Relaxed structures from a DFT study of these cases:
- an N vacancy with added 2 H near the interface of Al2O3 on Al0.25Ga0.75N(0001)
- an N vacancy near the interface of Al2O3 on Al0.25Ga0.75N(0001)

They can include metastable forms and reference structures, such as a clean host or a free molecule. Learned potentials proposed many of the starting structures, and made any amorphous part.

A periodic cell (Al71Ga56H6N74O79, charge +5), relaxed in r2SCAN:
286
Lattice="11.4785 0 0 -0.4415 11.47 0 -0.3357 -0.4538 23.5157" pbc="T T T"
N 5.577 3.191 0.016
N 3.478 0.911 0.055
N 2.53 3.991 0.055
N 7.869 5.505 0.081
N 0.797 10.1 0.072
N 0.358 1.687 0.215
N 8.741 2.414 0.184
N 10.967 4.786 0.209
N 4.718 6.307 0.214
N 6.926 8.616 0.188
N 6.538 0.183 0.33
N 1.747 7.083 0.275
N 10.058 7.843 0.314
N 3.953 9.362 0.26
N 9.116 10.937 0.318
Al 5.184 1.464 0.742
Ga 2.166 2.201 0.749
Ga 7.371 3.732 0.712
Ga 4.313 4.481 0.75
Ga 10.487 2.99 0.809
Ga 1.259 5.258 0.823
Ga 6.554 6.784 0.779
Al 3.495 7.593 0.847
Ga 2.559 10.622 0.79
Ga 10.951 11.34 0.813
Al 8.291 0.724 0.896
Ga 9.583 6.019 0.852
Ga 0.364 8.349 0.854
Ga 8.68 9.102 0.889
Al 5.676 9.851 0.872
N 5.186 1.386 2.687
N 2.167 2.16 2.72
N 10.533 2.952 2.743
N 7.409 3.713 2.697
N 4.327 4.472 2.714
N 6.544 6.782 2.732
N 3.414 7.548 2.732
N 2.566 10.659 2.746
N 8.259 0.67 2.774
N 1.266 5.287 2.767
N 9.632 6 2.788
N 0.413 8.288 2.792
N 8.75 9.075 2.807
N 5.68 9.88 2.761
N 10.966 11.357 2.755
Al 6.525 0.168 3.338
Al 3.46 0.92 3.342
Ga 5.652 3.185 3.319
Ga 2.567 3.966 3.347
Ga 4.773 6.27 3.33
Ga 3.89 9.343 3.338
Ga 0.378 1.675 3.362
Ga 8.751 2.46 3.359
Ga 10.973 4.732 3.388
Ga 7.85 5.489 3.359
Al 1.703 7.03 3.372
Ga 10.091 7.794 3.383
Ga 6.982 8.557 3.388
Ga 0.816 10.092 3.391
Ga 9.185 10.869 3.383
N 6.559 0.143 5.255
N 3.438 0.864 5.3
N 0.338 1.685 5.33
N 8.816 2.446 5.321
N 5.674 3.184 5.3
N 2.569 3.95 5.309
N 7.846 5.503 5.315
N 4.828 6.275 5.298
N 1.693 6.999 5.275
N 10.072 7.798 5.337
N 7.036 8.511 5.346
N 3.873 9.336 5.298
N 0.85 10.084 5.346
N 9.215 10.797 5.34
N 10.958 4.67 5.354
Ga 8.348 0.644 5.888
Ga 5.23 1.398 5.865
Ga 2.106 2.177 5.907
Al 10.533 2.926 5.949
Ga 7.46 3.702 5.904
Ga 4.343 4.484 5.867
Ga 1.241 5.229 5.944
Ga 9.637 5.991 5.912
Al 6.565 6.757 5.891
Ga 3.459 7.523 5.892
Ga 0.376 8.281 5.927
Al 8.779 9.044 5.913
Ga 5.679 9.802 5.854
Al 2.578 10.562 5.881
Ga -0.497 11.347 5.949
N 4.291 4.453 7.828
N 6.574 6.726 7.793
N 8.819 9.042 7.819
N 5.654 9.776 7.81
N 2.612 10.522 7.819
N 0.003 -0.098 7.929
N 8.375 0.649 7.854
N 5.229 1.387 7.929
N 10.536 2.851 7.88
N 7.484 3.644 7.88
N 1.277 5.177 7.937
N 9.656 5.961 7.868
N 3.469 7.542 7.863
N 0.394 8.256 7.894
N 2.089 2.187 7.957
Ga 3.413 0.857 8.225
Ga 6.636 0.055 8.352
Ga 5.674 3.25 8.356
Ga 4.804 6.244 8.409
Ga 7.042 8.522 8.39
Al 3.936 9.281 8.387
Al 0.349 1.637 8.541
Al 8.79 2.386 8.463
Al 2.597 3.949 8.461
Ga 10.936 4.67 8.502
Ga 7.895 5.466 8.467
Ga 1.714 6.991 8.505
Ga 10.107 7.731 8.503
Ga 0.828 10.024 8.508
Ga 9.263 10.818 8.487
N 6.59 0.054 10.336
N 7.039 8.575 10.329
N 3.973 9.316 10.29
O 3.464 0.778 10.394
Ga 5.327 1.381 10.439
N 8.794 2.379 10.363
N 5.59 3.201 10.366
N 2.668 3.939 10.407
N 7.86 5.441 10.438
N 4.817 6.185 10.356
N 9.31 10.813 10.447
N 10.892 4.628 10.483
N 1.741 6.955 10.513
N 10.129 7.687 10.467
N 0.938 9.991 10.508
N 0.364 1.626 10.572
Ga 7.425 3.634 10.922
Ga 1.213 5.147 10.929
Ga 6.568 6.778 10.941
Ga 3.55 7.515 10.936
Al 5.726 9.779 10.876
Al 2.677 10.476 10.881
Ga 2.124 2.218 10.95
Al 4.388 4.493 11.006
Ga 8.821 9.036 10.982
Ga 8.373 0.588 11.084
Al 10.448 2.89 11.085
Ga 9.58 5.949 11.194
Ga 0.387 8.183 11.172
Ga -0.429 11.204 11.224
H 8.311 0.499 12.607
O 5.605 9.854 12.623
O 7.143 3.267 12.72
O 6.626 7.223 12.722
O 2.984 10.727 12.715
H 2.98 0.99 12.788
O 2.757 1.942 12.774
O 4.615 4.584 12.814
O 0.983 4.904 12.781
O 3.911 7.514 12.767
O 9.095 8.918 12.818
O 10.213 3.038 12.902
O -0.108 10.632 13.032
O 9.106 6.076 13.08
O 0.275 7.826 13.089
H 2.636 9.934 13.166
Al 8.171 7.609 13.545
Al 5.404 8.291 13.645
Al 4.645 10.907 13.652
Al 8.53 2.964 13.824
Al 5.573 3.256 13.752
Al 4.031 6.042 13.771
Al 0.874 6.351 13.84
Al 0.018 3.839 13.87
O 5.545 1.101 13.992
Al 10.514 9.119 14.015
Al 2.723 2.36 14.547
Al 0.737 11.154 14.55
O 8.419 1.366 14.591
O 2.455 6.098 14.622
O 6.962 8.546 14.693
O 4.472 9.591 14.787
O 1.167 3.028 14.941
O -0.262 5.334 14.882
Al 9.348 5.77 14.915
O 5.07 6.833 14.921
O 0.023 0.876 14.977
O 4.104 3.373 14.977
O 9.614 7.659 15.008
O 6.704 3.18 15.086
O 9.056 4.028 15.09
O 9.293 10.274 15.118
O 2.696 0.653 15.16
O 0.558 9.55 15.234
Al 9.806 0.543 15.29
Al 6.767 1.306 15.386
O 7.535 5.955 15.599
Al 7.799 9.666 15.798
Al 6.466 7.309 16.028
Al 7.441 4.276 16.267
O 6.901 11.087 16.261
Al 0.358 1.968 16.436
Al 2.517 6.489 16.36
O 2.655 8.231 16.509
Al 4.085 9.214 16.452
O 10.074 1.577 16.701
Al 4.342 3.805 16.734
Al -0.135 5.217 16.804
O 0.798 6.722 16.78
Al 0.897 8.763 16.825
O 9.709 5.922 16.874
Al 9.491 7.694 16.918
Al 3.145 0.682 17.005
O 6.134 1.661 16.981
O 7.856 8.325 16.969
O 5.275 8.068 17.197
O 0.271 3.568 17.312
O 5.889 4.514 17.313
O 3.184 5.149 17.293
O 3.785 10.743 17.283
O 3.59 2.362 17.414
O 10.669 8.879 17.396
O 1.384 0.848 17.481
O 8.496 3.904 17.703
Al 6.921 0.425 17.842
Al 9.284 2.406 17.997
O 1.499 9.66 18.356
O 8.336 1.081 18.648
Al 9.028 5.445 18.628
Al 5.042 7.66 18.925
Al 1.432 -0.206 19.039
O 9.616 7.233 18.993
O 5.772 10.789 19.031
Al 5.914 4.669 19.149
O 10.807 5.026 19.052
Al 10.172 9.219 19.101
O 3.229 0.532 19.174
Al 0.277 3.466 19.239
O 8.602 10.103 19.235
Al 3.988 10.576 19.218
O -0.706 10.957 19.234
O 10.519 2.171 19.266
Al 3.477 2.354 19.255
O 2.13 3.584 19.326
Al 2.902 5.287 19.263
O 4.624 5.984 19.293
O 3.702 8.755 19.298
O 1.647 6.588 19.351
Al 9.767 0.42 19.538
O 7.542 5.222 19.638
Al 1.928 8.369 19.599
O 4.953 3.239 19.655
Al -0.213 6.65 19.739
Al 7.007 9.735 19.727
O 6.461 8.11 19.788
O 0.092 8.443 20.028
O 1.568 -0.359 20.991
O 0.454 3.607 21.14
O 3.879 10.612 21.144
O 6.776 2.008 21.25
O 3.326 2.148 21.234
O 3.049 5.07 21.168
O 9.335 0.595 21.281
O 5.814 4.754 21.449
O 10.7 6.2 21.403
O 2.033 8.587 21.395
Al 5.354 2.913 21.537
O 8.962 3.803 21.459
O 7.156 9.781 21.501
Al 7.609 5.111 21.581
O 7.975 6.904 21.623
O 4.807 7.607 21.601
O 9.963 9.215 21.592
Al 3.081 0.362 21.683
Al 2.177 3.587 21.673
Al 0.448 9.522 21.661
Al 8.377 2.07 21.82
Al 6.601 8.063 21.752
Al 10.575 4.444 21.89
Al 4.46 5.864 21.875
Al 3.658 8.966 21.91
Al 9.594 7.47 22.008
Al 8.713 10.443 22.012
H -0.001 1.213 22.709
H 6.255 -0.29 22.82
H 1.397 6.652 22.769

A periodic cell (Al71Ga56H6N74O79, charge +5), relaxed in r2SCAN:
286
Lattice="11.4785 0 0 -0.4415 11.47 0 -0.3357 -0.4538 23.5157" pbc="T T T"
N 3.493 0.899 0.036
N 2.522 3.983 0.081
N 7.815 5.47 0.059
N 0.789 10.087 0.062
N 0.354 1.674 0.214
N 8.715 2.396 0.181
N 5.591 3.161 0.187
N 10.937 4.773 0.196
N 4.703 6.272 0.173
N 6.913 8.591 0.195
N 1.73 7.066 0.268
N 10.034 7.833 0.305
N 3.948 9.338 0.26
N 9.111 10.922 0.327
N 6.529 0.16 0.352
Ga 2.173 2.178 0.741
Al 5.167 1.419 0.809
Ga 10.474 2.973 0.795
Ga 7.384 3.717 0.779
Ga 4.286 4.478 0.798
Ga 1.232 5.243 0.817
Ga 9.551 6.006 0.827
Ga 6.524 6.762 0.775
Al 3.484 7.57 0.829
Ga 0.349 8.337 0.84
Ga 2.557 10.619 0.767
Ga 10.95 11.33 0.812
Al 8.282 0.706 0.906
Ga 8.666 9.088 0.895
Al 5.666 9.827 0.88
N 5.178 1.368 2.735
N 2.163 2.152 2.724
N 10.522 2.945 2.735
N 7.412 3.708 2.742
N 4.317 4.473 2.748
N 6.53 6.772 2.731
N 3.407 7.538 2.721
N 2.558 10.654 2.737
N 8.251 0.663 2.785
N 1.249 5.282 2.765
N 9.614 5.997 2.772
N 0.402 8.284 2.783
N 8.74 9.07 2.812
N 5.673 9.872 2.769
N 10.958 11.352 2.756
Ga 5.645 3.179 3.338
Ga 4.762 6.273 3.347
Ga 3.878 9.337 3.331
Al 6.522 0.155 3.362
Al 3.446 0.909 3.36
Ga 0.371 1.672 3.359
Ga 8.752 2.448 3.379
Ga 2.549 3.961 3.352
Ga 10.956 4.729 3.38
Ga 7.843 5.493 3.374
Al 1.692 7.026 3.364
Ga 10.083 7.788 3.378
Ga 6.973 8.549 3.392
Ga 0.811 10.087 3.385
Ga 9.18 10.864 3.388
N 6.557 0.146 5.279
N 3.431 0.87 5.316
N 0.329 1.692 5.331
N 8.813 2.447 5.338
N 5.671 3.189 5.319
N 2.561 3.959 5.314
N 7.842 5.512 5.327
N 4.823 6.286 5.312
N 1.686 7.008 5.27
N 10.066 7.805 5.336
N 3.865 9.344 5.294
N 0.845 10.092 5.344
N 9.209 10.805 5.348
N 10.948 4.676 5.352
N 7.031 8.518 5.35
Ga 8.347 0.649 5.909
Ga 5.225 1.403 5.877
Ga 2.096 2.188 5.909
Ga 7.459 3.709 5.911
Ga 4.337 4.492 5.871
Ga 1.233 5.239 5.94
Ga 9.635 6 5.918
Al 6.563 6.768 5.9
Ga 3.448 7.537 5.893
Ga 0.371 8.292 5.925
Al 8.773 9.053 5.918
Ga 5.669 9.803 5.863
Al 2.571 10.567 5.888
Al 10.528 2.933 5.958
Ga -0.502 11.354 5.952
N 4.295 4.472 7.832
N 6.579 6.748 7.798
N 8.813 9.065 7.827
N 5.644 9.787 7.819
N 2.607 10.54 7.822
N -0.002 -0.082 7.936
N 8.372 0.667 7.882
N 2.08 2.213 7.948
N 10.531 2.87 7.893
N 7.49 3.662 7.889
N 1.276 5.199 7.934
N 9.66 5.979 7.875
N 3.462 7.568 7.861
N 0.391 8.279 7.894
N 5.228 1.406 7.96
Ga 3.398 0.88 8.227
Ga 6.634 0.06 8.367
Ga 5.682 3.277 8.364
Ga 4.802 6.274 8.395
Ga 7.038 8.543 8.403
Al 3.925 9.303 8.405
Al 0.349 1.655 8.543
Al 8.789 2.409 8.486
Al 2.597 3.971 8.453
Ga 10.941 4.689 8.506
Ga 7.897 5.485 8.469
Ga 1.711 7.013 8.504
Ga 10.105 7.755 8.502
Ga 0.829 10.046 8.518
Ga 9.263 10.836 8.508
O 3.437 0.848 10.335
N 4.823 6.231 10.329
N 7.035 8.61 10.343
N 3.956 9.347 10.311
N 6.575 0.069 10.356
Ga 5.31 1.405 10.395
N 8.797 2.416 10.403
N 5.615 3.228 10.389
N 2.685 3.974 10.399
N 7.867 5.468 10.438
N 10.908 4.652 10.492
N 1.737 6.984 10.509
N 10.129 7.724 10.462
N 0.94 10.029 10.523
N 9.305 10.845 10.48
N 0.373 1.652 10.564
Ga 2.136 2.258 10.942
Ga 1.23 5.178 10.934
Ga 6.57 6.805 10.932
Ga 3.543 7.538 10.948
Al 5.707 9.795 10.911
Al 2.68 10.532 10.909
Ga 7.432 3.676 10.958
Al 4.406 4.542 10.975
Ga 8.817 9.058 11.004
Ga 8.356 0.612 11.086
Al 10.479 2.913 11.082
Ga 9.594 5.982 11.177
Ga 0.391 8.22 11.164
Ga -0.421 11.234 11.245
H 8.219 0.583 12.611
O 3.099 11.027 12.617
O 6.65 7.202 12.72
O 5.559 9.791 12.66
H 3.161 0.44 12.83
O 7.209 3.404 12.823
O 4.669 4.712 12.753
O 1.024 4.956 12.795
O 3.893 7.466 12.768
O 9.091 8.932 12.839
O 2.415 2.045 12.873
O 10.327 3.013 12.93
O 9.152 6.093 13.049
H 1.538 1.695 13.104
O 0.24 7.87 13.068
O -0.087 10.739 13.079
Al 8.174 7.605 13.563
Al 5.396 8.194 13.653
Al 4.499 10.694 13.713
Al 8.661 2.92 13.806
Al 3.936 6.026 13.809
Al 0.837 6.415 13.833
Al 5.726 3.744 13.871
Al 0.132 3.852 13.895
Al 10.522 9.128 14.04
O 5.416 0.654 14.612
O 8.532 1.333 14.599
Al 0.884 11.085 14.593
O 2.381 6.171 14.666
O 6.947 8.528 14.715
O 4.378 9.36 14.807
Al 2.838 2.436 14.905
O 4.204 3.672 14.935
O -0.268 5.338 14.869
Al 9.363 5.774 14.855
O 5.094 6.727 14.895
O 2.853 0.557 15.032
O 1.182 3.014 15.047
O 9.636 7.647 15.023
O 9.072 4.016 15.081
O 9.33 10.236 15.122
O 6.713 3.063 15.199
O 0.577 9.486 15.236
O 0.191 0.742 15.258
Al 9.913 0.485 15.377
Al 6.915 1.216 15.427
O 7.555 5.935 15.392
Al 7.846 9.603 15.818
Al 6.464 7.219 16.023
Al 7.532 4.313 16.225
Al 4.37 0.679 16.262
Al 2.397 6.482 16.415
O 7.106 11.107 16.352
Al 4.069 9.079 16.5
Al 0.383 1.988 16.596
O 2.598 8.191 16.647
O 3.485 2.258 16.742
O 10.076 1.564 16.758
Al -0.214 5.223 16.767
O 0.684 6.728 16.813
Al 4.417 3.912 16.881
O 9.627 5.885 16.881
Al 0.87 8.816 16.872
O 5.933 1.387 16.99
Al 9.512 7.665 16.983
O 7.854 8.243 16.971
O 6.002 4.75 17.2
O 5.279 7.964 17.2
O 3.932 10.674 17.243
O 0.121 3.617 17.339
O 3.126 5.161 17.277
O 10.64 8.924 17.418
O 8.457 3.884 17.708
Al 6.966 0.331 17.913
O 1.382 1.322 17.966
Al 9.286 2.428 18.03
O 1.499 9.737 18.37
Al 3.011 2.21 18.559
O 8.29 1.135 18.678
O 4.5 3.427 18.741
Al 8.984 5.423 18.674
Al 5.04 7.648 18.943
O 9.615 7.219 18.98
Al 1.477 -0.125 19.095
Al 5.822 4.665 19.077
Al 10.191 9.262 19.134
O 5.8 10.736 19.081
O 2.018 3.562 19.236
O 10.71 4.987 19.173
Al 2.91 5.187 19.227
O 8.594 10.126 19.209
Al 3.997 10.597 19.219
O 3.329 0.577 19.326
O 10.433 2.186 19.345
Al 0.215 3.441 19.278
O 4.595 5.999 19.323
O 1.648 6.564 19.329
O 3.709 8.769 19.267
O -0.692 10.989 19.267
Al 9.755 0.437 19.557
O 7.463 5.171 19.64
Al 1.938 8.362 19.571
Al -0.203 6.63 19.747
O 6.478 8.063 19.794
Al 7.033 9.679 19.752
O 0.104 8.439 20.013
O 1.604 -0.328 21.016
O 2.993 5.043 21.129
O 6.677 2.024 21.239
O 0.467 3.561 21.176
O 3.935 10.576 21.164
O 9.263 0.576 21.287
O 5.685 4.564 21.332
O 3.527 2.25 21.407
O 10.711 6.202 21.425
O 2.046 8.586 21.373
O 8.925 3.773 21.457
Al 7.539 5.032 21.549
O 7.171 9.724 21.517
Al 3.179 0.415 21.59
O 7.951 6.835 21.621
O 4.803 7.566 21.595
O 9.948 9.199 21.559
Al 2.211 3.55 21.69
Al 0.48 9.534 21.65
Al 8.305 2.053 21.811
Al 5.262 2.793 21.823
Al 4.416 5.815 21.812
Al 6.593 8.016 21.764
Al 10.561 4.425 21.866
Al 3.667 8.95 21.91
Al 9.571 7.447 21.997
Al 8.708 10.422 22.025
H 0.008 1.202 22.708
H 6.218 -0.311 22.841
H 1.373 6.627 22.762

A periodic cell (Al71Ga56H6N74O79, charge +5), relaxed in r2SCAN:
286
Lattice="11.4785 0 0 -0.4415 11.47 0 -0.3357 -0.4538 23.5157" pbc="T T T"
N 3.512 0.915 0.028
N 2.545 3.996 0.116
N 7.84 5.483 0.056
N 4.724 6.285 0.146
N 0.81 10.104 0.057
N 0.371 1.686 0.211
N 8.734 2.402 0.171
N 5.614 3.176 0.179
N 10.961 4.79 0.173
N 6.932 8.602 0.192
N 6.543 0.171 0.344
N 1.746 7.079 0.262
N 10.057 7.846 0.307
N 3.961 9.351 0.254
N 9.129 10.93 0.328
Ga 2.188 2.183 0.745
Al 5.182 1.433 0.8
Ga 10.49 2.991 0.777
Ga 7.407 3.726 0.767
Ga 4.314 4.497 0.796
Ga 1.243 5.26 0.819
Ga 9.575 6.017 0.816
Ga 6.539 6.772 0.763
Al 3.501 7.579 0.814
Ga 0.369 8.353 0.836
Ga 2.573 10.633 0.758
Ga 10.966 11.341 0.809
Al 8.295 0.714 0.896
Ga 8.683 9.095 0.891
Al 5.679 9.838 0.872
N 5.177 1.378 2.727
N 2.162 2.159 2.726
N 10.522 2.956 2.725
N 7.412 3.717 2.733
N 4.322 4.484 2.746
N 6.528 6.781 2.723
N 3.409 7.545 2.711
N 2.558 10.663 2.731
N 8.247 0.671 2.779
N 1.249 5.293 2.766
N 9.613 6.005 2.765
N 0.404 8.294 2.782
N 8.737 9.077 2.812
N 5.67 9.881 2.762
N 10.956 11.361 2.756
Ga 5.645 3.188 3.332
Ga 2.551 3.971 3.342
Ga 4.761 6.283 3.345
Ga 3.876 9.344 3.322
Al 6.516 0.163 3.355
Al 3.445 0.916 3.352
Ga 0.367 1.682 3.352
Ga 8.749 2.458 3.365
Ga 10.954 4.739 3.371
Ga 7.839 5.503 3.364
Al 1.694 7.036 3.359
Ga 10.081 7.796 3.368
Ga 6.965 8.558 3.385
Ga 0.811 10.097 3.378
Ga 9.174 10.872 3.381
N 6.531 0.15 5.276
N 3.415 0.872 5.307
N 0.31 1.697 5.33
N 8.789 2.454 5.326
N 5.651 3.193 5.314
N 2.548 3.963 5.306
N 10.932 4.684 5.343
N 7.819 5.521 5.322
N 4.803 6.293 5.311
N 1.673 7.015 5.269
N 10.045 7.81 5.329
N 7 8.525 5.347
N 3.846 9.352 5.287
N 0.828 10.097 5.341
N 9.183 10.81 5.346
Ga 8.314 0.659 5.897
Ga 5.202 1.409 5.876
Ga 2.084 2.19 5.893
Al 10.502 2.943 5.937
Ga 7.435 3.715 5.905
Ga 4.321 4.498 5.87
Ga 1.219 5.241 5.929
Ga 9.613 6.003 5.906
Al 6.539 6.776 5.9
Ga 3.434 7.55 5.895
Ga 0.35 8.295 5.912
Al 8.742 9.052 5.902
Ga 5.641 9.81 5.874
Al 2.554 10.573 5.88
Ga -0.525 11.354 5.937
N 4.268 4.473 7.833
N 6.539 6.755 7.801
N 8.759 9.055 7.81
N 5.591 9.798 7.838
N 2.572 10.549 7.821
N -0.046 -0.092 7.933
N 8.316 0.677 7.872
N 2.054 2.207 7.935
N 10.489 2.881 7.866
N 7.451 3.665 7.883
N 1.253 5.193 7.927
N 9.623 5.977 7.865
N 3.435 7.586 7.864
N 0.354 8.277 7.885
N 5.179 1.41 7.968
Ga 3.363 0.878 8.237
Ga 6.577 0.073 8.389
Ga 5.648 3.273 8.38
Ga 4.761 6.278 8.402
Ga 6.983 8.553 8.415
Al 0.31 1.667 8.479
Al 8.749 2.416 8.473
Al 2.574 3.96 8.452
Ga 10.913 4.694 8.489
Ga 7.856 5.487 8.461
Ga 1.688 7.014 8.479
Ga 10.058 7.756 8.477
Al 3.872 9.32 8.454
Ga 0.81 10.038 8.496
Ga 9.191 10.827 8.453
N 4.761 6.23 10.334
N 6.507 0.078 10.378
N 8.757 2.421 10.393
N 5.584 3.226 10.401
N 2.654 3.942 10.393
N 7.815 5.473 10.427
N 10.061 7.716 10.439
N 6.961 8.625 10.36
N 3.859 9.378 10.366
N 9.195 10.824 10.428
O 3.378 0.846 10.533
Ga 5.237 1.411 10.472
N 0.298 1.659 10.456
N 10.886 4.659 10.48
N 1.705 6.988 10.47
N 0.872 10.019 10.524
Ga 1.223 5.184 10.894
Ga 6.506 6.807 10.926
Ga -0.087 -0.185 10.955
Ga 2.033 2.257 10.982
Ga 7.396 3.68 10.969
Al 4.369 4.533 10.992
Ga 3.496 7.542 10.992
Ga 8.751 9.042 11.019
Al 5.622 9.807 10.954
Ga 8.287 0.624 11.072
Al 10.442 2.921 11.055
Ga 0.327 8.158 11.099
Al 2.588 10.529 11.132
Ga 9.547 5.968 11.153
H 0.505 10.025 12.512
H 8.225 0.567 12.601
O 1.16 5.031 12.747
O 6.56 7.221 12.707
O 5.374 9.82 12.691
O 7.255 3.414 12.841
O 4.678 4.68 12.761
O 3.827 7.403 12.807
O 9.054 8.867 12.849
O 1.731 2.411 12.897
O 10.392 3.007 12.898
O -0.111 10.639 12.945
O 2.625 10.799 12.923
O 9.092 6.077 13.01
O 0.241 7.886 13.062
H 1.21 1.638 13.18
Al 8.084 7.547 13.547
Al 0.428 3.711 13.739
Al 5.309 8.2 13.693
Al 8.746 2.901 13.774
Al 0.84 6.404 13.838
Al 4.246 10.677 13.756
Al 5.785 3.797 13.903
Al 3.91 5.961 13.879
Al 10.486 9.024 14.085
Al 1.189 11.143 14.363
O 5.432 0.585 14.619
O 8.6 1.317 14.579
O -0.272 5.213 14.72
O 2.354 6.181 14.732
O 6.939 8.512 14.716
Al 9.378 5.714 14.781
O 0.302 0.817 14.898
O 5.092 6.715 14.912
O 4.293 9.324 14.861
O 4.226 3.842 14.994
O 9.746 7.571 15.028
O 2.937 0.748 15.112
O 9.073 3.966 15.09
O 9.393 10.182 15.079
Al 10.037 0.436 15.23
Al 2.92 2.572 15.158
O 6.695 3.037 15.231
O 0.693 9.646 15.179
O 1.273 3.151 15.285
O 7.558 5.902 15.3
Al 6.959 1.161 15.393
Al 7.893 9.557 15.813
Al 6.485 7.176 16.028
Al 7.594 4.278 16.238
Al 4.467 0.696 16.287
O 7.158 11.058 16.322
Al 0.465 1.902 16.518
Al 2.317 6.443 16.491
Al -0.264 4.99 16.578
Al 4.036 9.042 16.557
O 10.252 1.285 16.73
O 2.509 8.174 16.721
O 3.658 2.342 16.825
O 9.618 5.77 16.835
Al 0.951 9.115 16.849
Al 4.523 4.018 16.95
O 0.649 6.395 16.892
O 7.946 8.168 16.929
O 6.023 1.347 16.99
Al 9.625 7.563 16.978
O 5.299 7.954 17.208
O 6.104 4.829 17.253
O 3.233 5.226 17.329
O 3.933 10.676 17.253
O -0.172 3.429 17.365
O 10.742 8.893 17.351
O 8.499 3.769 17.714
Al 7.092 0.32 17.892
O 1.495 1.303 17.88
Al 9.544 2.397 17.913
O 1.564 9.837 18.391
O 8.433 1.135 18.591
Al 3.095 2.255 18.584
Al 9.045 5.326 18.647
O 4.56 3.496 18.812
O 9.703 7.172 18.889
Al 5.076 7.662 18.955
Al 1.516 -0.059 19.115
O 2.016 3.59 19.134
Al 10.255 9.262 19.063
O 5.865 10.753 19.065
Al 5.893 4.701 19.159
Al 2.953 5.199 19.237
O 3.745 8.795 19.244
O 8.649 10.089 19.186
Al 4.051 10.63 19.213
O -0.641 10.979 19.232
Al 0.236 3.414 19.323
O 10.712 4.917 19.288
O 1.709 6.582 19.346
O 3.384 0.629 19.367
O 10.534 2.108 19.381
O 4.645 6.028 19.403
Al 9.804 0.425 19.542
Al 1.968 8.383 19.549
O 7.549 5.169 19.654
Al -0.153 6.608 19.692
Al 7.083 9.68 19.745
O 6.52 8.068 19.794
O 0.136 8.445 19.964
O 1.622 -0.283 21.018
O 3.025 5.027 21.129
O 6.706 2.03 21.231
O 0.535 3.549 21.198
O 3.973 10.596 21.158
O 9.283 0.565 21.271
O 5.741 4.583 21.319
O 3.554 2.28 21.415
O 10.775 6.24 21.418
O 2.068 8.63 21.352
O 8.969 3.772 21.47
O 7.216 9.729 21.51
Al 3.213 0.439 21.575
Al 7.603 5.046 21.554
O 7.999 6.855 21.623
O 4.832 7.6 21.596
O 10.006 9.213 21.572
Al 0.497 9.559 21.634
Al 2.251 3.561 21.75
Al 8.339 2.054 21.792
Al 5.299 2.812 21.814
Al 10.609 4.45 21.827
Al 4.451 5.838 21.77
Al 6.63 8.029 21.762
Al 3.689 8.974 21.904
Al 9.624 7.462 21.994
Al 8.748 10.425 22.025
H 0.032 1.212 22.705
H 6.231 -0.298 22.833
H 1.374 6.636 22.756
